ilmenite CdSnO3 (space group R-3) | r2SCAN | mean Bader basin volume (Cd) 14.7 Å³ | mean Bader basin volume (Sn) 10.3 Å³ | mean Bader basin volume (O) 13.4 Å³
RbPuTe₂ (space group R3̄m) | r2SCAN+rVV10 | mean Bader basin volume (Rb) 30.0 Å³ | mean Bader basin volume (Pu) 23.7 Å³ | mean Bader basin volume (Te) 50.3 Å³
CaNiIrGe₂ (space group I4̄m2) | r2SCAN | mean Bader basin volume (Ca) 13.2 Å³ | mean Bader basin volume (Ni) 13.9 Å³ | mean Bader basin volume (Ir) 22.5 Å³ | mean Bader basin volume (Ge) 18.2 Å³
Y₂Ni₃AuGe₄ (space group P4̄m2) | r2SCAN | mean Bader basin volume (Y) 15.2 Å³ | mean Bader basin volume (Ni) 14.5 Å³ | mean Bader basin volume (Au) 21.8 Å³ | mean Bader basin volume (Ge) 17.6 Å³